Calculated properties

[r2SCAN on r2SCAN+rVV10 geometries] clean (0001) surface of β-Si3N4, surface N atom (bonded to 2 Si; 0.2 Å below the surface's top heavy atom; one of 9 alike) (remark: the surface is metastable, as it has a lower form): Bader charge of N (ground state) = -2.15 e, Bader charge of N (with the core hole, counting its charge) = -1.61 e